DFT results

When the reaction Ru(tmm)(CO)3 → Ru(tmm)(CO)2* + CO (Ru(tmm)(CO)3 = tricarbonyl(trimethylenemethane)ruthenium) on (110) face of silicon in which every outermost atom carries one hydrogen atom (cell footprint 1.25 nm²) is calculated with optB88-vdW//r2SCAN+rVV10 (remark: r2SCAN+rVV10 missed its lab check on barriers), the Ea from the adsorbed state is 1.70 eV and the ETS relative to the separated reactants is 1.20 eV. When the reaction [C2H3O2]* + Mo(PhEt)2 → [C2H3O2]Mo(PhEt)* + PhEt (Mo(PhEt)2 = bis(ethylbenzene)molybdenum) at a full inhibitor layer of acetic acid (bound by AcOH + OH* → C2H3O2* + H2O; 3.4 per nm²) on OH-terminated amorphous SiO2 (4.1 OH nm⁻²) (10 Pa gas pressure, 1.45 nm² cell) is calculated with transition-state theory on optB88-vdW//r2SCAN+rVV10 (remark: not checked against measurements; one patch of a glass that a learned potential made; the separated products may be too high; the slab has a lower form; with estimated vibrations), the log10 of the first-order rate constant for desorption of the gaseous product in s⁻¹ at 250 °C is 12.8.